DFT results

PBEsol run on tetragonal strontium silver gallium germanide (SrAg₂GaGe) (I4mm), (100) surface, 4.5 Å film finished: work function Φ = 3.71 eV
HSE06 run on HfIrGe (P63mc), neutral Hf-on-Ge antisite, 36-atom cell finished: electronic density of states near the Fermi level (within about 0.4 eV) = 0.393 states/eV per atom
PBEsol run on trigonal Pb₂SnSSe₂(112̄0) (P3̄m1), 8.5 Å film finished: ionisation energy = 4.39 eV
r²SCAN+D3(BJ) run on orthorhombic copper metasilicate (Pmma) (remark: not the ground state) finished: maximum local spin moment = 0.695 μ_B
HSE06 run on cubic Ti-Pd-Bi compound Ti₆PdBi (Pm3̄), Sb atom occupying a Bi lattice site, 1 in 4 finished: substitutional energy = -1.16 eV
r2SCAN run on monoclinic iron tungsten boride (Fe₅W₃B₈) (C2) finished: mean bond length at the W site for 7-fold coordination = 2.272 Å, mean bond length at the Fe site for 7-fold coordination = 2.240 Å
HSE06 run on tetragonal Ta-Au compound Ta₃Au(110) (P4/mmm), 7.1 Å film finished: work function Φ = 4.60 eV
HSE06 run on monoclinic CdBe₂Se₂S (Cc) finished: mean bond length at the S site for 2-fold coordination = 2.135 Å, mean bond length at the Se site for 2-fold coordination = 2.242 Å